Calculated properties

A neutral missing Ge atom in Ni₆TiGe (P4/mmm) (cell size N_atoms = 32) was studied in PBEsol, where its mean density of states in a window of roughly ±0.4 eV centred on EF equals 0.848 states/eV per atom.
ordered Pd₅Zn₀.₅Cd₀.₅ (P4/mmm) was studied in BEEF-vdW, where its mean density of states in a window of roughly ±0.4 eV centred on EF equals 1.233 states/eV per atom.
Neutral antisite Nb on the Pt sublattice (next to 2 Nb and 10 Pt) in Pt₇Nb (C2/m) (cell size N_atoms = 32) was studied in r2SCAN, where its mean density of states in a window of roughly ±0.4 eV centred on EF equals 0.699 states/eV per atom.
A Ni-on-Co substitution in In₅Co (I4/mcm) (1 out of 4) was studied in r2SCAN, where its mean density of states in a window of roughly ±0.4 eV centred on EF equals 0.473 states/eV per atom.
A neutral Se vacancy (next to 3 Ta) in TaWS2Se2 (P3m1) (24-atom cell) was studied in rev-vdW-DF2, where its mean density of states in a window of roughly ±0.4 eV centred on EF equals 0.222 states/eV per atom.
A Cd-on-Hf substitution in delta-hafnium mononitride (dopant: Cd, 6.25%) was studied in HISS, where its mean density of states in a window of roughly ±0.4 eV centred on EF equals 0.231 states/eV per atom.
Within r2SCAN+rVV10, AuCo₂S₄ (I4₁/amd) is found to have a mean density of states in a window of roughly ±0.4 eV centred on EF of 0.418 states/eV per atom.
Within MVS, PbMn2O6 (P-31m) (remark: not the ground state) is found to have a mean density of states in a window of roughly ±0.4 eV centred on EF of 0.081 states/eV per atom, a spin polarization near EF of 98.49 % and a maximum local spin moment of 3.031 μB.